rSCAN predicts that tetragonal ZrSiSe₄ [P-4m2] (P = 1 GPa) has a density of states within about 0.2 eV of the Fermi level of 0.157 states/eV per atom.
GFN1-xTB (tight binding) predicts that moissanite-6H (carborundum) has an elastic constant C33 of 450.3 GPa, an elastic constant C44 of 116.3 GPa, a Poisson's ratio (Hill average) of 0.228, a Vickers hardness (empirical estimate) of 20.49 GPa, a longitudinal speed of sound in a polycrystal of 11.43 km/s and a transverse speed of sound in a polycrystal of 6.783 km/s. In experiments on it, the C33 is 553 GPa (6H), the C44 is 163 GPa (6H), the Poisson's ratio is 0.17 (6H), the Vickers hardness is 23.4 GPa (6-layer polytype, ceramic, hot pressed 2000 C with 0.83 wt% Al additive, mostly 6H) and the longitudinal speed of sound is 13.26 km/s (6H, 300 K). In experiments on SiC (phase not stated), the transverse speed of sound is 7640 m/s, or 7.64 km/s (ceramic, density 3.1 g/cm3, acoustic microscopy pulse echo).
GGA-PBE gives tetragonal scandium copper cobalt sulfide ScCuCo₂S₄ [P4/mmm] (remark: doubtful) a largest spin moment on one atom of 0.531 μB.
GGA-PBEsol gives rhombohedral Sb [R-3m] a lattice constant a of 4.325 Å, a lattice constant c of 11.04 Å, a density of 6.784 g/cm³, a mean distance to the nearest neighbour of 2.933 Å, a shortest distance from Sb to its first shell of neighbours of 2.933 Å and a longest distance from Sb to its first shell of neighbours of 3.289 Å. Measurements on it find a = 4.3, c = 11.252 Å (A7, alpha-arsenic type) and a density of 6.62 g/cm³ (A7).